Computed values

Formula, System, Method, Length of the shortest carbon–carbon bond [Å], d_max(C–C) [Å], Length of the C–Ru bond [Å], z coordinate relative to the highest non-hydrogen atom of the slab without adsorbate [Å]
α-cristobalite SiO₂(101) surface with 4.9 single silanol groups per nm², "C atom (in a molecule with no bond to the surface; bonded to 3 C and Ru; one of 3 alike) of intact adsorbed (2,4-dimethylpentadienyl)(ethylcyclopentadienyl)ruthenium, adsorbate coverage of 0.61 per nm²", r2SCAN+rVV10, 1.43, 1.50, 2.17, 2.4